ReO3 (rhenium trioxide) [P-31c] was studied in DFT (PBE), where its total magnetic moment per atom equals 0.00 μ_B/atom.
In the lab, Sr(OH)2 (Pnma) shows a formation enthalpy of -959.4 kJ/mol (298 K). Sr(OH)2 [Cm] was studied in r²SCAN+rVV10, where its heat of formation equals -1.97 eV atom⁻¹.
Within r2SCAN meta-GGA, Fe2Mn2Se5 [C2] is found to have a heat of formation of -0.59 eV atom⁻¹.
Fe3N8Sr8 [C2/m] was studied in r2SCAN meta-GGA, where its maximum local magnetic moment equals 2.56 Bohr magnetons, its saturation magnetisation μ_0M_s equals 0.00 T, its unsigned degree of spin polarisation at E_F equals 0.0 % and its ferromagnetic stabilization energy relative to the lowest competing magnetic order equals -5 meV per magnetic atom.
Within vdW-DF-cx, BaI4Pb [R-3m] is found to have a total magnetic moment per atom of 0.00 μ_B/atom.
beta-rubidium silanide was studied in G0W0 from r²SCAN, where its computed minimum direct gap minus fundamental gap from G0W0, excluding exciton binding equals 0.28 eV.
L12 Ag3In was studied in r2SCAN meta-GGA, where its heat of formation equals -0.04 eV atom⁻¹.
AuO2Y [R-3m] was studied in r²SCAN+rVV10, where its cell volume per atom equals 16.3 A^3/atom.